TaNb3P2N2 [Cm] by MS0 (remark: doubtful: it includes the strain energy of another functional's geometry) -> mixing energy relative to TaNb3P4 and TaNb3N4 in the Cm structure 254.9 meV per atom
TaNb3P3N [Cm] by optB88-vdW (remark: doubtful: it includes the strain energy of another functional's geometry) -> mixing energy relative to TaNb3P4 and TaNb3N4 in the Cm structure 148.9 meV per atom